Computed values

When a surface Si atom (bonded to 4 Ni and Si, and to O of the adsorbate; 0.1 Å above the adsorbate-free surface's top heavy atom) beside intact adsorbed acetic acid on clean NiSi(010) slab (Miller indices referred to the Pnma cell with b shortest) (coverage 0.89 × 10¹⁴ cm⁻²) is calculated with RPBE ΔSCF on r2SCAN+rVV10 geometries (remark: its lab check passed, but had no case like this; the thin slab distorts; the surface is metastable, as it has a lower form; at best metastable, as a reacted form is lower), the Si 2p3/2 core-level binding energy relative to E_F (calibrated against one experimental peak) is 99.93 eV and the Si 2p3/2 CLS relative to the substrate component is 0.26 eV.
We ran r2SCAN ΔSCF on r2SCAN+rVV10 geometries on a surface Si atom (bonded to 4 O, and to N of the adsorbate; 1.5 Å below the adsorbate-free surface's top heavy atom) beside intact adsorbed trisilylamine on dried amorphous SiO₂ surface with strained, exposed Si and a free OH density of 1.4 nm⁻² (coverage 0.69 × 10¹⁴ cm⁻²) (remark: its lab check passed, but had no case like this; one small patch, and a learned potential made the glass; the surface is metastable, as it has a lower form; at best metastable, as a reacted form is lower) and found that its Si 2p3/2 core-level binding energy (CLBE, from the surface's pre-adsorption vacuum level, aligned to one measured peak) is 109.27 eV, its Si 2p3/2 CLS relative to the substrate component is 0.46 eV, its Si 2p3/2 core-level shift excluding final-state screening, relative to the same line of the substrate is 0.89 eV and its final-state (screening) contribution to the Si 2p3/2 binding energy shift from the substrate line is -0.43 eV.